With optB88-vdW//r²SCAN+rVV10, we obtain for tricarbonyl(trimethylenemethane)ruthenium adsorbed on a full inhibitor layer of acetylacetone (enol) (bound by Hacac → C5H7O2* + ½ H2; 3.3 per nm²) on Mo (110), bare (in-plane cell area 1.54 nm²) (remark: not checked against measurements) a molecular ΔE$_{ads}$ (negative for binding) of -0.66 eV.

With HISS, we obtain for the fluorine-vacancy pair (F$_{C}$–Vac$_{Si}$) in 4H-SiC (h site of Si, k site of C, net magnetization 1 μB in the -2 charge state and 0 μB in the -3 charge state, -3 charge state in a metastable structure) (remark: such values missed their lab check) a Franck–Condon relaxation energy in charge state -2 after a vertical transition from charge state -3 of 0.49 eV, a Huang–Rhys factor S for relaxation in charge state -2 from the geometry of charge state -3 of 7.5, an effective vibrational quantum ħΩ at charge -2 along the generalized coordinate Q between charge states -2 and -3 of 59 meV, a Franck–Condon relaxation energy in charge state -3 after a vertical transition from charge state -2 of 0.51 eV, a Huang–Rhys factor S for relaxation in charge state -3 from the geometry of charge state -2 of 7.6 and an effective vibrational quantum ħΩ at charge -3 along the generalized coordinate Q between charge states -2 and -3 of 62 meV.

Calculations on the magnesium-hydrogen pair (Mg$_{C}$–H$_{i}$) in cubic C (Fd$\bar{3}$m, No. 227) (charge +1, Cs but nearly C3v symmetry, atom: the defect's H, with 1 C and 1 Mg as neighbours) with r2SCAN meta-GGA yield a bond angle θ(C-H-Mg) of 175 degrees.

Calculations on WCl5 adsorbed on bare Rh(111) (coverage 1.01 per nm², intact) with r²SCAN+rVV10 (remark: the clean slab may have lower forms; at best metastable, as a reacted form is lower in r2SCAN+rVV10) yield a total Bader charge summed over the adsorbate atoms, net of nuclear charge of -0.60 e, a work function change upon adsorption of 0.40 eV and an adsorbate magnetic moment, Hirshfeld spin analysis, magnitude of 0.97 μ_B.

With r2SCAN meta-GGA, we obtain for an In atom (neighbours O at 2.05, 2.07, 2.17, 2.20 and 2.22 Å; nearest metal Zn at 2.92 Å; 2.39 Å from the defect) at an O vacancy (charge +2; the missing O was bonded to 1 In and 3 Zn; nearest metals Zn at 2.0 Å, Zn at 2.0 Å, Zn at 2.3 Å, In at 2.4 Å and In at 3.3 Å) in non-crystalline In–Ga–Zn oxide with [In]:[Ga]:[Zn] = 1:1:2 (remark: not checked against measurements; a learned potential made the glass; includes a lasting rearrangement of the glass; without the cell's charged background, about 0.2 eV higher per unit of positive charge; with the core hole its sign may differ) an initial-state In 1s core-level shift (CLS) from the mean In binding energy in the defect-free film of 0.44 eV and an initial-state contribution to the In 1s binding energy shift, referenced to the same atom with no defect present of 0.63 eV.

Calculations on the reactant complex of the gas-phase protolysis Ir(C2H4)2Cp + HI → Ir(C2H4)2I + CpH (singlet state) with ωB97X-D3(BJ) yield a S$_{rel}$ (298 K, 1 bar, separated reactants as zero) of -137.6 J/(mol K) and a total Hirshfeld charge of the reactant 1 fragment of 0.07 e.

Calculations on an O atom (bonded to 2 In and 1 Zn; 2.51 Å from the defect) at interstitial H (charge -1; as H on metal; nearest metals In at 1.9 Å, Zn at 1.9 Å, In at 2.3 Å, Ga at 3.1 Å and In at 3.3 Å) in InGaZnO$_{4}$ (amorphous, low density, 4.75 g/cm³) with r2SCAN meta-GGA (remark: not checked against measurements; a learned potential made the glass; usually not the lowest form at this charge; includes a lasting rearrangement of the glass; without the cell's charged background, about 0.2 eV higher per unit of positive charge; with the core hole its sign may differ) yield an initial-state O 1s core-level shift (CLS) from the mean O binding energy in the defect-free film of -0.70 eV and an initial-state contribution to the O 1s binding energy shift, referenced to the same atom with no defect present of -0.36 eV.

Calculations on the gold-nitrogen pair (Au$_{Si}$–N$_{Si}$) in diamond cubic Si (Fd$\bar{3}$m, No. 227) (charge -1, spin 1/2, about Cs symmetry, nucleus: Si with 3 Si at 2.31 to 2.34 Å and 1 Au at 2.36 Å, 2.36 Å from the atom with the most spin) with r²SCAN on HSE06 geometries (remark: rough, as it's sensitive to the k-mesh; the isotropic part lacks core polarization) yield an A$_{iso}$(²⁹Si) of 24.3 MHz and an A$_{dip}$(²⁹Si) (A∥ = A$_{iso}$ + 2A_dip) of 1.00 MHz.

Calculations on an O atom (bonded to 1 Ga and 3 Zn; 2.90 Å from the defect) at an O vacancy holding one H (charge +1; as H on metal; the missing O was bonded to 4 Zn; nearest metals Zn at 1.7 Å, Zn at 2.1 Å, Zn at 2.7 Å, Zn at 2.7 Å and Ga at 3.2 Å) in amorphous Ga-Zn oxide (Ga:Zn = 1:5) with r2SCAN meta-GGA (remark: such values missed their lab check; a learned potential made the glass) yield a C_Q(¹⁷O) of 2.34 MHz and an electric field gradient asymmetry parameter of 0.21.

Calculations on migration of the germanium interstitial in monoclinic hafnium zirconium oxide (HfZrO$_{4}$) (Pc, No. 7) (an ordered alloy, path: the lowest for long-range travel along one line, charge +4) with r2SCAN meta-GGA (remark: a rival form or path lies close; not checked against measurements) yield an activation volume for migration (positive when the barrier increases with pressure) of -3.3 Å³, a dE_m/dε for in-plane biaxial strain, (001) plane (ε > 0 in tension) of 114 meV/% and a strain coefficient of the migration energy under uniaxial tension along [100] of 56 meV/%.

Calculations on the reaction O-SiH(NMe2)2* + OH → O-Si(NMe2)2* + H2O (hydrogen abstraction by a radical; following O-H* + SiH(NMe2)3 → O-SiH(NMe2)2* + HNMe2; the grafted Si is bonded to one O of the surface) on α-cristobalite SiO$_{2}$(101) with a single-silanol density of 4.9 nm⁻² (A$_{cell}$ = 1.63 nm²) with HSE06-D3(BJ)//r²SCAN+rVV10 with a CCSD(T) cluster correction (remark: not checked against measurements) yield an energy of the separated products relative to the separated reactants of -1.01 eV, a reaction energy ΔE$_{r}$ before product desorption, referenced to the separated reactants of -1.18 eV and a gaseous product desorption energy of 0.17 eV.

Calculations on N$_{2}$O on W(110) with rev-vdW-DF2 (remark: some starts fell apart, so it may be short-lived) yield a change in zero-point energy upon adsorption of 0.01 eV, a q$_{Bader}$(ads) of -0.24 e, an adsorbate-induced work function change, one adsorbate per 1.14 nm² of -0.12 eV and an ω$_{max}$ of the adsorbate (harmonic) of 2268 1/cm.

With scalar-relativistic ωB97M-V, we obtain for an isolated pair of neutral B and Hg atoms (lowest electronic state found, head-on collision, by centre-of-mass energy) (remark: not checked against measurements) an apsis of the collision at 1 eV of 1.797 Å, an apsis of the collision at 3 eV of 1.609 Å, an apsis of the collision at 10 eV of 1.361 Å, an apsis of the collision at 30 eV of 1.115 Å, an apsis of the collision at 100 eV of 0.857 Å and an apsis of the collision at 300 eV of 0.644 Å.

Calculations on the reaction Ir(CH2CHCHCH2)(Cp)* + O* → Ir(Cp)* + CH2CHCHCH2O* on Ir(211) with optB88-vdW//rev-vdW-DF2 (remark: this method puts whole depositions too far uphill) yield a reaction energy relative to isolated adsorbed species, without coadsorbate interactions of -1.09 eV.

Calculations on the first intermediate in the aqueous cleavage of the Ti-O bond of Ti(OH)3-OTi(OH)3 (a cluster model of TiO2) by NH3 (3 further explicit waters, etchant at 1 mol/L, a path on which the metal first binds the new group; at this point: with the bond whole and a new group other than water on the metal) with ωB97M-V/SMD//B3LYP-D4 yield a Ti(central)–O(leaving) Wiberg index of 0.57, a partial charge on the central Ti from IAO population analysis of 1.39 e, a charge of the departing O atom in the intrinsic atomic orbital basis of -0.76 e and a WBI of the newly formed Ti–N bond of 0.37.

With HISS, we obtain for the vacancy-vacancy pair (Vac$_{Ga}$–Vac$_{N}$) in wurtzite GaN (P6$_{3}$mc, No. 186) (total magnetization (μB): 0 for q = 0, 1 for q = -1) (remark: a lower electronic state was found; such values missed their lab check) a vertical emission energy for radiative electron capture at charge state 0 of 0.66 eV and an E$_{opt}$ (vertical), hole photoionization to the valence band from charge 0 of 3.40 eV.